Calculated properties

According to rev-vdW-DF2, an ordered monolayer of the alkyne C20H38 (R-C≡CH → RCC* + ½ H2, R = octadecyl) on bare Ni(111) surface (5.5 × 10¹⁴ molecules/cm², 2 per cell) (remark: not checked against measurements; uncertain by about 0.2 μB) has a spin moment of the ferromagnetic slab after coating minus that before of -1.2 μB per molecule.

At the PBEsol on rescaled r2SCAN geometries level, a P(i) center in moly disilicide (space group I4/mmm) (preferred site, P from PH3 with H2 evolution) (remark: not checked against measurements) shows a solution energy without ZPE correction of 5.32 eV and a zero-point-corrected dissolution energy (zero-point term from r²SCAN) of 5.16 eV.

At the r2SCAN level, an O atom (bonded to 3 Ga; 3.70 Å from the defect) at an O vacancy holding one H (charge -1; as H on metal; the missing O was bonded to 2 Ga and 1 Zn; nearest metals Ga at 1.6 Å, Zn at 1.8 Å, Ga at 3.1 Å, Zn at 3.4 Å and Ga at 3.5 Å) in non-crystalline Ga-Zn oxide of metal composition Ga:Zn = 2:1 (remark: such values missed their lab check; a learned potential made the glass; metals trap two of the electrons) shows a ¹⁷O quadrupole coupling constant (C_Q) of 4.93 MHz and an electric-field-gradient (EFG) asymmetry η of 0.68.

At the B3LYP-D4/C-PCM level, the second transition state in the aqueous cleavage of the Si-H bond of SiH2(GeH3)-H (a cluster model of SiGe) by HF2⁻ with NH4⁺ (3 further explicit waters, etchant at 1 mol/L, its parts already together, associative path; at this point: Si-H breaks and H transfer) shows a distance between the central Si and the leaving H of 1.831 Å and a magnitude of the unstable-mode frequency of 513 cm-1.

At the r2SCAN+rVV10 level, a free-standing (101) film of 8 cation layers cut from polar orthorhombic (Pca21) ZrO2 (polar axis c, with 1 H2O taken up on each face per 37 Å² cell) (remark: not checked against measurements; includes the effect of the field from its faces' net charge; it may have no barrier to the lower form; only metastable) shows an excess normal force per unit width per face along the 5.06 Å cell edge (positive in tension) of -2.88 N/m, a surface excess stress per side of the slab, at right angles to the 5.06 Å cell axis (negative if compressive) of 0.85 N/m and an absolute excess shear stress per surface along the 5.06 Å lattice vector of 0.78 N/m.

According to PBEsol on rescaled r2SCAN geometries, diffusion of interstitial Br in Al3Ni2 (space group P-3m1) (in its equilibrium configuration Br kicks out a host Ni atom and occupies its site) (remark: not checked against measurements; the lowest interstitial has a host atom off its site, which may take a high barrier to reach; reaching this path from the most stable site may cost more) has a migration barrier for 3D diffusion without ZPE correction of 2.59 eV and an Em for 3D diffusion (incl. r2SCAN ZPE) of 2.58 eV.

According to RPBE on rescaled rev-vdW-DF2 geometries, subsurface interstitial S under the Ta(110) surface (1.6 S atoms/nm², most stable site up to 2.15 Å deep) (remark: the same calculation in rev-vdW-DF2 missed its lab check on pure metals; a host atom moved far off its site) has an E_abs(S) relative to gas-phase H2S minus H2 (negative = energetically favorable) of 0.14 eV and an energy relative to the adsorbed state S* of 3.15 eV.

According to HISS, a Fe(Zn) center in zinc telluride (space group F-43m) (spin-polarized, total moment 4 μB at charge state 0 and 3 μB at charge state -1) (remark: such values missed their lab check) has an E(q = 0, Req of q = -1) − E(q = 0, Req of q = 0) of 0.14 eV, a Huang-Rhys parameter for charge state 0, from the relaxed geometry of charge state -1 of 8.0, an effective phonon energy ħΩ in charge state 0, along the 0/-1 configuration coordinate of 16 meV, an E(q = -1, Req of q = 0) − E(q = -1, Req of q = -1) of 0.14 eV, a Huang-Rhys parameter for charge state -1, from the relaxed geometry of charge state 0 of 8.1 and an effective phonon energy ħΩ in charge state -1, along the 0/-1 configuration coordinate of 16 meV.

At the rev-vdW-DF2 level, solid Co(C15H23Si2)(cod) (C15H23Si2 has SMILES C[Si](C)(C)c1cc([Si](C)(C)C)[c-]2ccccc12) (molecular crystal, space group P21/c, Z = 4 in the primitive cell) shows a mean distance between bonded cobalt and carbon atoms of 2.069 Å, a minimum intermolecular H–H distance of 2.13 Å, a shortest intermolecular C···H distance of 2.71 Å and a minimum intermolecular C–C distance of 3.49 Å.

According to r2SCAN with half a core hole, an O atom (of a hydroxyl; neighbours Zn at 1.94 Å (which has 4 O), Zn at 2.03 Å (4 O), Zn at 2.26 Å (4 O); H at 0.983 Å; 0.98 Å from the defect) at interstitial H (charge +1; as a hydroxyl; nearest metals Zn at 2.2 Å, Zn at 2.4 Å, Zn at 2.4 Å, Zn at 2.7 Å and In at 2.7 Å) in non-crystalline In-Zn oxide of metal composition In:Zn = 1:5 (spectral broadening 1 eV, measured ZnO peak used as the energy calibration standard) (remark: such values missed their lab check; a learned potential made the glass; includes a lasting rearrangement of the glass) has a X-ray absorption onset E_onset at the O K edge (0.25 Mb criterion) of 533.19 eV, a centre of gravity of the oxygen K-edge X-ray absorption spectrum over 528–548 eV of 540.10 eV, an E_peak (O K-edge XAS, peak 1 of 2) of 539.5 eV and an O K-edge absorption peak energy (2nd of 2 peaks) of 541.6 eV.

At the PBE0-D3(BJ)/SMD//B3LYP-D4 level, the aqueous oxidation of the Si-H bond of Si(SiH3)3-H (a cluster model of silicon) by H2O2 (3 further explicit waters, etchant at 1 mol/L, an alternative to the lowest path found, multistep oxidation) (remark: this method missed its lab check) shows an overall free-energy barrier ΔG‡ (25 °C, largest climb from the reactants or any earlier minimum) of 140.0 kJ mol⁻¹.

According to r2SCAN+rVV10, a single adsorbed Ir atom on Ir(111) with C coadsorbed at 0.25 ML (remark: the added element's arrangement is assumed) has a nearest C neighbor distance in the transition-state geometry of the most favorable hop of 1.80 Å, a saddle-point height over the outermost atom of the clean surface, lowest-energy hopping path of 1.29 Å, a net atomic charge from Bader analysis at the saddle of the easiest hop of 0.21 e and an abs(μ_spin) on the adatom (Hirshfeld, easiest-hop saddle) of 0.60 μB.

At the r2SCAN level, the recoil ejection of OH from the surface of HBr-dosed clean amorphous HfO2, 0.8 HBr/nm² (surface-normal impulse toward the vacuum on all of OH, linked to the slab by 2 O–Hf bonds, its O located 1.17 Å below the uppermost atom, 1.19 nm² cell at 0 K) (remark: a learned potential made the glass) shows a ⟨d(O-Hf)⟩ to the surface before the kick of 2.17 Å, a r(O–H) within the group, before the kick of 0.96 Å, a net Bader charge on the group before the kick of -0.68 e, a net Bader charge of the kicked oxygen atom prior to recoil of -1.34 e and an average Bader charge on the bonded Hf neighbours prior to recoil of 2.62 e.

At the HSE06 level, a Ni(In) center in zinc-blende indium(III) phosphide (ground-state configuration in each charge state) shows a triply degenerate eigenvalue of the elastic dipole tensor (q = 0, > 0 for dilatation of the crystal) of -8.0 eV.

At the PBEsol on HSE06 geometries level, interstitial H (charge -1; 4.8 Å into the Al0.25Ga0.75N from the interface at the N face (000-1) of Al0.25Ga0.75N; nearest its centre are H at 0.0 Å, Al at 1.7 Å and Ga at 1.8 Å) in a stack of Al2O3 layer on the (0001) surface of Al0.25Ga0.75N (remark: atoms' shifts narrowly missed their lab check; one small model of the interface; the glass has partly ordered) shows a defect-induced initial-state N 1s binding-energy shift for one atom 2.4 Å from the defect center (lower-valued of 2 site types at that distance) of -0.79 eV, an initial-state N 1s core-level shift (CLS) in binding energy due to the defect for a single atom at 2.4 Å from its centre (higher in value of 2 inequivalent sites there) of -0.68 eV, an initial-state Ga 2p binding energy shift due to the defect, for a single atom 2.6 Å from the defect centre of -0.34 eV, a defect-induced ΔEB(Ga 2p) (initial state, averaged over 2 atoms 2.7 Å from the defect center) of -0.34 eV, an initial-state Al 2p binding energy shift due to the defect, for a single atom 3.7 Å from the defect centre of -0.46 eV and an initial-state N 1s binding energy shift due to the defect, for a single atom 3.7 Å from the defect centre of -0.35 eV.

According to rev-vdW-DF2, an ordered monolayer of the phosphonic acid C12H24F3O3P (R-PO(OH)2 → RPO3H* + ½ H2, R = 12,12,12-trifluorododecyl) on bare Rh(111) surface (4.02 × 10¹⁴ molecules/cm², 1 per cell) (remark: this kind of calculation missed its lab check) has a monolayer thickness (top atom of the uncoated surface to top atom of the molecules, excluding H) of 15.2 Å.

At the HSE06 level, B on Si's site next to Ge on Si's site in α-quartz SiO2 (space group P3221) (net spin 1 μB at charge 0 and 0 μB at charge -1) (remark: such values missed their lab check) shows a free-to-bound emission linewidth at 0 K (electron capture in charge state 0) of 0.61 eV and an emission FWHM at 0 K for hole capture in charge state -1 of 0.49 eV.

At the RPBE ΔSCF on r2SCAN+rVV10 geometries level, a C atom (bonded to H and 2 C, and to Si and Co of the surface) of intact adsorbed NiCp2 on CoSi2(111) (bare, Si-Co-Si termination) (adsorption density 0.91 nm⁻²) (remark: not checked against measurements; partly dissociated, with a bond stretched by over 18%) shows a XPS chemical shift of C 1s vs. C bonded to 4 H in CH4(g) (adsorbate-free surface work function added) of -1.35 eV.

At the harmonic transition-state theory on rev-vdW-DF2 level, H loss from Si3H8* to give SiH3SiH2SiH2* and H* on the Si-terminated (10-12) facet of NbSi2 already carrying 5.2 I adatoms per nm² (lateral cell area: 1.53 nm²) (remark: this method missed its lab check on clean surfaces' barriers; the layer rearranges into a higher form than its reference, and a lower one may exist; the surface itself rearranges; no saddle, as the path falls straight to the products) shows a log10 of the reverse rate constant in s⁻¹ at 300 °C, per site at unit coverages of 6.9.

According to r2SCAN with half a core hole, an O atom (neighbours Zn at 1.96 Å (which has 4 O), Zn at 1.98 Å (4 O), In at 2.08 Å (5 O), In at 2.51 Å (6 O)) in amorphous multicomponent oxide with In, Ga and Zn cations in a mole ratio of 2:1:3 (quenched sample no. 2, free of defects, convolved with a 1 eV broadening function, energies calibrated on the observed peak of ZnO) (remark: not checked against measurements; a learned potential made the glass) has an oxygen K-edge photoabsorption cross section at peak 1 of 4 of 0.94 Mb, a maximum cross-section σ_max of O K-edge absorption peak 2 of 4 of 0.78 Mb, a peak absorption cross section σ_peak at the oxygen K edge (3rd peak out of 4) of 1.03 Mb and an O K-edge absorption cross section at the 4th of 4 peaks of 0.44 Mb.

According to PBEsol on HSE06 geometries, F on O's site next to a vacancy of O in theta-Al2O3 (space group C2/m) (charge 0, spin 1/2, on the O site with 3 Al at a mean 1.83 Å and the O site with 3 Al at a mean 1.79 Å, about C1 symmetry, nucleus: O with 3 Al at 1.75 to 1.89 Å, 3.09 Å from the atom with the most spin) has an isotropic hyperfine parameter a for ¹⁷O of -41.0 MHz, an electron–nuclear dipolar coupling constant T for ¹⁷O (A∥ = A_iso + 2T) of -4.05 MHz, an oxygen-17 quadrupole coupling constant (QCC) of 2.51 MHz and an atomic spin population (Voronoi partitioning) of 0.036 electrons.

At the r2SCAN level, an O atom (bonded to 1 In and 2 Ga; 1.69 Å from the defect) at interstitial H (charge +1; as a hydroxyl; nearest metals Ga at 2.3 Å, In at 2.6 Å, In at 2.6 Å, Ga at 2.7 Å and Ga at 2.7 Å) in non-crystalline In-Ga oxide of metal composition In:Ga = 1:2 (remark: not checked against measurements; a learned potential made the glass; without the cell's charged background, about 0.2 eV higher per unit of positive charge; with the core hole its sign may differ) shows an O 1s BE shift (initial state only) vs. mean O BE of the defect-free film of 0.27 eV and a change in the atom's initial-state O 1s binding energy on introducing the defect of 0.26 eV.

According to rev-vdW-DF2, the loss of one H atom from adsorbed CH3OH to the Mo(321) surface, leaving CH2OH* and H*, at a N(CH3)2 precoverage of 3.6 per nm² (lateral cell area: 1.11 nm²) (remark: not checked against measurements) has a ΔEr (each adsorbed species calculated separately) of -0.23 eV.

At the r2SCAN level, Ni on Al's site in Al7BN8 (space group Cm) (an ordered alloy, on the 4b site with 4 N neighbours at a mean 1.90 Å) shows an unpaired electron number in the q = +3 state of 2, an unpaired electron number in the q = 0 state of 3, an unpaired electron number in the q = -1 state of 2, an unpaired electron number in the q = -2 state of 1, an unpaired electron number in the q = -3 state of 0.0 and an on-site magnetic moment of Ni in the +3 charge state, integrated over the PAW sphere of 1.28 μB.

According to ωB97M-V//ωB97X-D3(BJ), the gas-phase oxidative addition Rh(CH2CHCH2)(CO) + H2S → RhH(CH2CHCH2)(SH)(CO) has an Eckart tunneling coefficient of the highest-lying transition state at 100 °C of 1, an Eckart tunneling coefficient of the highest-lying transition state at 200 °C of 1, an Eckart tunneling coefficient of the highest-lying transition state at 300 °C of 1 and an Eckart tunneling coefficient of the highest-lying transition state at 400 °C of 1.

According to RPBE//r2SCAN+rVV10, the reaction HfH2* + F* + SiH4(g) → HfH3* + SiH3F(g) at a top Hf atom (originally bonded to 6 F) on HfF4(-111) (1.78 nm² cell) (remark: not checked against measurements) has a reaction energy of the ligand's uptake of 0.69 eV.

According to HSE06 on r2SCAN+rVV10 geometries, Li/Ti co-substituted wurtzite GaN with cation-site fractions of 2.08% Li and 4.17% Ti (unstressed, one Ga45Ti2LiN48 SQS, +P to −P along the lowest unconstrained path located, 48 f.u. switched) has a computed band gap (at the transition state) of 2.94 eV.

At the ωB97X-D3(BJ) level, gaseous Ta(CH3O)4I shows a μ_tot of 2.68 D.

At the r2SCAN with a full core hole level, an O atom (of a hydroxyl; neighbours Ga at 1.90 Å (which has 5 O), In at 2.08 Å (5 O); H at 0.987 Å; 0.99 Å from the defect) at interstitial H (charge +1; as a hydroxyl; nearest metals Ga at 2.5 Å, In at 2.7 Å, In at 2.8 Å, Ga at 3.1 Å and In at 3.1 Å) in non-crystalline In-Ga oxide of metal composition In:Ga = 2:1 (spectral broadening 1 eV, measured ZnO peak used as the energy calibration standard) (remark: not checked against measurements; a learned potential made the glass; includes a lasting rearrangement of the glass) shows an oxygen K-edge photoabsorption cross section at peak 1 of 3 of 1.11 Mb, a maximum cross-section σ_max of O K-edge absorption peak 2 of 3 of 1.30 Mb and a peak absorption cross section σ_peak at the oxygen K edge (3rd peak out of 3) of 0.39 Mb.

At the r2SCAN level, N on O's site in rutile GeO2 (space group P42/mnm) (net spin 0 μB at charge +3 and 1 μB at charge +2) (remark: it has rearranged away from the named sites; one charge is never the lowest (negative U); the same atoms are lower as another defect; one charge would lose its carrier to a band) shows a mass-weighted displacement ΔQ between charge states +3 and +2 of 4.96 amu^½ Å and a maximum atomic displacement between charge states +3 and +2 of 0.64 Å.

According to r2SCAN, an In atom (bonded to 4 O and 1 H; to 5 O without the defect; 2.00 Å from the defect) at an O vacancy holding one H (charge +1; as H on metal; the missing O was bonded to 2 In and 1 Zn; nearest metals Zn at 1.9 Å, In at 2.2 Å, In at 2.5 Å, Zn at 3.2 Å and In at 3.2 Å) in non-crystalline In-Zn oxide of metal composition In:Zn = 5:1 (remark: such values missed their lab check, which had only other elements; a learned potential made the glass) has a C_Q(¹¹⁵In) of -201 MHz and an electric-field-gradient (EFG) asymmetry η of 0.47.

At the r2SCAN+rVV10 level, a surface Ru atom (bonded to H, 6 Al and 4 Ru, and to C and Pt of the adsorbate; 0.3 Å above the adsorbate-free surface's top heavy atom) beside intact adsorbed Pt(MeCp)Me3 on clean RuAl(110) (adsorption density 1.00 nm⁻²) (remark: partly dissociated, with a bond stretched by over 18%; at best metastable, as a reacted form is lower) shows a bond distance R(Ru–H) of 1.82 Å, a Ru-Al bond length (min) of 2.56 Å, a max. Ru-Al bond distance of 2.77 Å, a d_min(Ru–Ru) of 2.91 Å, a d_max(Ru–Ru) of 3.15 Å and a Ru–C bond length to the adsorbate of 2.23 Å.